{"compound": "Mg2Cd4BeSe7", "space_group": "R3m", "method": "PET-MAD-S 1.6 (machine-learned potential)", "heat of formation [eV per atom]": -0.94}
{"compound": "Cu₄PtNi₂Al", "space_group": "R-3m", "method": "EAM (force field)", "elastic modulus C11 [GPa]": 200.9, "elastic modulus C12 [GPa]": 84.96, "elastic modulus C13 [GPa]": 51.26, "elastic modulus C33 [GPa]": 216.3, "elastic modulus C44 [GPa]": 30.62}
{"compound": "cubic perovskite PbTiO₃", "system": "started as Pmmm", "method": "DFT (r2SCAN)", "energy relative to the Pm-3m phase [meV atom⁻¹]": 0.00}
{"compound": "ScTaO4", "space_group": "Cmc21", "method": "DFT (PBEsol)", "remark": "doubtful: it includes the strain energy of another functional's geometry", "heat of formation [eV per atom]": -3.24}
{"compound": "GeSiN2O", "space_group": "P21", "system": "-1% biaxial strain in the (100) plane", "method": "PBE0@PBE", "theoretical band gap [eV]": 6.01}
{"compound": "HfTiSi₂C₄", "space_group": "P3m1", "system": "+1.5% biaxial strain in the (0001) plane", "method": "PET-OMAD-S (machine-learned potential)", "mean atomic volume [Å^3/atom]": 12.6}
{"compound": "In2Al3As5", "space_group": "R3m", "method": "GFN1-xTB (tight binding)", "mean atomic volume [Å^3/atom]": 23.6}
{"compound": "Ca₂Cu₆P₅", "space_group": "I4/mmm", "system": "-1% biaxial strain in the (001) plane", "method": "PET-OMat-S (machine-learned potential)", "energy relative to the unstrained structure [meV atom⁻¹]": 1.292, "average in-plane stress (tensile positive) [GPa]": -1.399}